Computed values

A free-standing 0.64 nm thick (001) film of TiSi2 [Fddd] (with a the shortest axis and c the longest, 3 atomic layers, with 5.1 F atoms/nm² adsorbed in an ordered layer on the top face, 300 K, current along [1-10]) was studied in RPBE on rescaled r2SCAN geometries (remark: not checked against measurements; functionals differ widely on its moments), where its ballistic conductance per width (Fermi level shifted by -0.2 eV) equals 3.04 G₀/nm, its ballistic conductance per width (Fermi level shifted by -0.1 eV) equals 3.15 G₀/nm, its ballistic conductance per width (Fermi level shifted by +0.1 eV) equals 4.23 G₀/nm and its ballistic conductance per width (Fermi level shifted by +0.2 eV) equals 4.70 G₀/nm.